DFT results

We ran LDA on a SrTiO3-based perovskite alloy with 4 La on the Sr sublattice and 4 Sc on the Ti sublattice per 8 formula units (one quasi-random structure, cell and atomic positions fully optimized) (remark: not checked against measurements) and found that its energy relative to 0.5 perovskite SrTiO3 + 0.5 perovskite LaScO3 is 63.1 meV per formula unit.